Task: estimate the r2SCAN+rVV10//rev-vdW-DF2 result for CH3NCH adsorbed on Al-terminated γ-TiAl(110) (remark: the same calculation in rev-vdW-DF2 missed its lab check; the slab's lower magnetic state isn't used).
Answer: formation energy (against CH4(g), NH3(g) and H2(g)) 2.02 eV

Q: What does r2SCAN on r2SCAN+rVV10 geometries give for a C atom (bonded to 2 O, and to O of the surface) of intact adsorbed CO2 on bare, unpassivated amorphous InGaZnO₄ (surface concentration Γ = 0.86 nm⁻²) (remark: one small patch, and a learned potential made the glass; a bond of the surface opens)?
A: The Bader charge of C (ground state) is 2.29 e.